{"compound": "Y2CuIn8", "space_group": "P4/mmm", "method": "r²SCAN", "net magnetic moment [μB/atom]": 0.00}